- Y5Ge4 (100) (space group Cmce), Ge termination above 2 Y: r2SCAN meta-GGA isotropic surface stress f (tensile positive) 1.0 N/m
- Fe3O4 (011) (space group Imma), half a layer of Fe termination above Fe and 4 O: r2SCAN meta-GGA isotropic surface stress f (tensile positive) -3.3 N/m
- ErPt2Si2 (100) (space group P4/nmm), ErPt2Si2 termination above ErPt2Si2: r2SCAN meta-GGA isotropic surface stress f (tensile positive) 2.9 N/m
- YMg2Ni9 (space group R-3m), (01-12) surface, ending in 3 Ni over Mg: r2SCAN meta-GGA isotropic surface stress f (tensile positive) 1.4 N/m
- HgZn3Se4 (110) (space group Pmn21), HgSe termination above ZnSe: r2SCAN+rVV10 isotropic surface stress f (tensile positive) 0.1 N/m
- PrRe4Si2 (space group Cmmm), (110) surface, ending in Si over Re: r2SCAN meta-GGA isotropic surface stress f (tensile positive) 1.3 N/m
- Tl2Pb(SeO4)2 (space group R-3m), (10-11) surface, ending in half a plane of Pb over Tl: r2SCAN+rVV10 isotropic surface stress f (tensile positive) 0.3 N/m
- PuGa2 (space group P6/mmm), (10-10) surface, ending in half a plane of Pu over Ga: r2SCAN meta-GGA isotropic surface stress f (tensile positive) 1.5 N/m
- Y2Rh3Ge5 (110) (space group Ibam), half a layer of Rh termination above Ge: r2SCAN meta-GGA isotropic surface stress f (tensile positive) 0.9 N/m
- hexagonal Ge2Sb2Te5 (space group P-3m1), (01-11) surface, ending in half a plane of Te over Te and Sb: r2SCAN+rVV10 isotropic surface stress f (tensile positive) 0.6 N/m
- ScPtGa (100) (space group Pnma), Sc termination above Ga: r2SCAN meta-GGA isotropic surface stress f (tensile positive) 0.7 N/m
- Y3Ir (010) (space group Pnma), Y termination above YIr: r2SCAN meta-GGA isotropic surface stress f (tensile positive) 0.9 N/m
- NiPS (space group P213), (210) surface, ending in S (out of PS) over Ni, P (out of PS) and PS: r2SCAN meta-GGA isotropic surface stress f (tensile positive) 1.7 N/m
- Pt3Si (110) (space group C2/m), Pt2Si termination above Pt: r2SCAN meta-GGA isotropic surface stress f (tensile positive) 3.9 N/m
- Tl4Nb2S11 (110) (space group P-1), TlS3 termination above Tl: r2SCAN+rVV10 isotropic surface stress f (tensile positive) 0.1 N/m
- PrHo3S6 (space group P21/m), (001) surface, ending in S over HoS: r2SCAN meta-GGA (remark: 4f levels left out) isotropic surface stress f (tensile positive) 0.7 N/m
- Sr13Al6Si8O (space group C2/m), (001) surface, ending in half a plane of SrO over Si: r2SCAN meta-GGA isotropic surface stress f (tensile positive) 0.7 N/m
- EuPd2Si2 (space group I4/mmm), (101) surface, ending in half a plane of Eu over Pd: r2SCAN meta-GGA isotropic surface stress f (tensile positive) 1.0 N/m
- Pb5ZrTi4O15 (space group Cmm2), (010) surface, ending in half a plane of O over PbTiO, 2 O, PbTiO, 2 O and PbZrO: r2SCAN meta-GGA isotropic surface stress f (tensile positive) -0.6 N/m
- CaMg4Si3 (001) (space group P4/mmm), half a layer of Ca termination above Si: r2SCAN meta-GGA isotropic surface stress f (tensile positive) 0.8 N/m
- α-Cu(IO3)2 (10-1), O (out of IO) termination above O, I (out of IO) and IO: r2SCAN meta-GGA isotropic surface stress f (tensile positive) 0.8 N/m
- NpAsS (space group P21/m), (001) surface, ending in S over Np: r2SCAN meta-GGA isotropic surface stress f (tensile positive) 2.4 N/m
- CoNi8 (301) (space group I4/mmm), CoNi8 termination above CoNi8: r2SCAN meta-GGA isotropic surface stress f (tensile positive) 2.2 N/m
- W3Al8 (113) (space group C2/m), W termination above WAl8: r2SCAN meta-GGA isotropic surface stress f (tensile positive) 2.3 N/m